Within PW91, L12 ZrIr$_{3}$(111) in Pm$\bar{3}$m, cubic (11.5 Å film) (remark: doubtful: it includes the strain energy of another functional's geometry) is found to have a surface energy γ of 2.35 J/m2.

Within MACE-MPA-0 (machine-learned potential), Al$_{2}$CS(11$\bar{2}$0) in R3m, rhombohedral (5.1 Å film) is found to have a surface energy γ of 0.74 J/m2.

iron palladium(11$\bar{2}$0) in R$\bar{3}$m, rhombohedral (8.2 Å film) was studied in PBE, where its surface energy γ equals 1.64 J/m2.

Hf$_{2}$ZrC$_{3}$(001) in Immm, orthorhombic (9.8 Å film) was studied in PET-OMat-S (machine-learned potential), where its surface energy γ equals 3.29 J/m2.

Al$_{2}$CoCu(110) in P4/mmm, tetragonal (4.0 Å film) was studied in SevenNet-0 (machine-learned potential), where its surface energy γ equals 1.51 J/m2.

Al$_{2}$NP(11$\bar{2}$0) in P3m1, trigonal (5.2 Å film) was studied in SCAN (remark: doubtful: it includes the strain energy of another functional's geometry), where its surface energy γ equals 0.83 J/m2.

Within PBE, the (10-10) surface of TiNbC2 in R-3m (5.4 Å film) (remark: doubtful: it includes the strain energy of another functional's geometry) is found to have a surface energy γ of 3.69 J/m2.

ThAgPO(100) in P4/nmm, tetragonal (5.9 Å film) was studied in MACE-MPA-0 (machine-learned potential), where its surface energy γ equals 1.34 J/m2.

PbAl$_{2}$HfO$_{6}$(11$\bar{2}$0) in P$\bar{3}$m1, trigonal (5.2 Å film) was studied in LDA (remark: doubtful: it includes the strain energy of another functional's geometry), where its surface energy γ equals 1.03 J/m2.

Within MACE-MPA-0 (machine-learned potential), the (010) surface of Ni3Te2 in P21/m (7.6 Å film) is found to have a surface energy γ of 0.74 J/m2.

GeSiCSn(11$\bar{2}$0) in R3m, rhombohedral (7.4 Å film) was studied in PBEsol, where its surface energy γ equals 1.21 J/m2.

Within PBE, the (101) surface of Ta2Si in I4/mcm (5.9 Å film) is found to have a surface energy γ of 2.58 J/m2.

LaSbTe(100) in P4/nmm, tetragonal (11.1 Å film) was studied in PBEsol (remark: doubtful: it includes the strain energy of another functional's geometry), where its surface energy γ equals 0.96 J/m2.

B20 nickel monosilicide(110) (9.6 Å film) was studied in AM05, where its surface energy γ equals 1.44 J/m2.

Within rev-vdW-DF2, Cs$_{2}$PdPt$_{2}$Se$_{4}$(110) in Fmmm, orthorhombic (11.4 Å film) (remark: doubtful: it includes the strain energy of another functional's geometry) is found to have a surface energy γ of 0.84 J/m2.

Within r²SCAN, the (100) surface of Mg5Zn2O7 in C2/m (9.4 Å film) is found to have a surface energy γ of 1.45 J/m2.